Computed values

1. Rh2AlIn (Fm-3m), 1 + 1 superlattice: DFT (r2SCAN) theoretical band gap 0.00 eV